51R-silicon carbide, 600 K; r²SCAN; frequency ω at which the normalized cumulative κ_L of 100 nm grains reaches 50% 290 cm^-1; frequency ω at which the normalized cumulative κ_L of 100 nm grains reaches 90% 472 cm^-1